crystal; symmetry; case; theory; remark; result
MnNiCa₃O₆; R3̄c, rhombohedral; under biaxial strain of -1.2% in the (112̄0) plane; hybrid DFT (HSE06); not the ground state; "reflectance R at λ = 589 nm 12.15 %; 589 nm refractive index 2.071; optical constant k at λ = 589 nm 0.000; 193 nm refractive index 2.150; optical constant k at λ = 193 nm 0.816"
AgPd₂Cr; P4/mmm, tetragonal; at a pressure of 8 GPa; rVV10; -; volume 15.1 Å³ per atom
SnBrI; Pnma; -; hybrid DFT (HSE06); -; calculated minimum direct energy gap 3.069 eV
SnSrF₆; R3̄m, rhombohedral; -; vdW-DF2; -; CBM effective mass 0.61 mₑ
Mo₈V; I4/mmm, tetragonal; under biaxial strain of +0.8% in the (001) plane; DFT (r2SCAN); -; out-of-plane strain normal to (001) -0.513 %
PdCoSrO₆; P3̄1m, trigonal; under uniaxial strain of -2% in the [0001] direction; PET-OMat-S (machine-learned potential); -; volume 13.2 Å³ per atom
MgSnP2O8; C2/m; +1% biaxial strain in the (010) plane; hybrid DFT (HSE06); -; calculated Eg 4.90 eV
BaNa2HfSe4; I-42m; -; M06; -; calculated minimum direct energy gap 4.028 eV
Sc5PdIn4; P4/mmm; on the lattice of Sc5PdGe4; DFT (r2SCAN); -; "avg. NN distance rNN 2.888 Å; avg. NN distance at the In site (12 neighbors) 3.019 Å"
MgGa₂O₄ (magnesium gallium oxide); R3m, rhombohedral; -; hybrid DFT (HSE06); -; calculated Eg 4.35 eV
NiPt₂Hf₃Si₃; P3m1, trigonal; -; WC; -; CBM effective mass 1.00 mₑ
In₄BaAs₂; C2/m, monoclinic; -; PET-OMat-S (machine-learned potential); -; volume 29.4 Å³ per atom
Al₂ZnAg₂S₅; Cm, monoclinic; -; DFT (r2SCAN); -; formation enthalpy -0.90 eV atom⁻¹
Be₂Si₂BiAs₃; C2, monoclinic; -; PBEsol+D3(BJ); -; "optical absorption threshold at 10 per micron 1.920 eV; reflectance R at λ = 589 nm 43.97 %; 589 nm refractive index 4.785; optical constant k at λ = 589 nm 0.832; 193 nm refractive index 1.217; optical constant k at λ = 193 nm 2.654"
InLi₂Ce; P4/mmm, tetragonal; strained +3% in shear between [001] and [100]; MS0; doubtful: the differences between the cells may be largely numerical noise or rounding; stress in shear 1.140 GPa
NbVSr₂O₆; C2/m, monoclinic; FM state; v2-sregTM; doubtful; "spin polarisation of the electronic states near the Fermi level 61.80 %; maximum spin magnetic moment on a single atom 1.424 μ_B"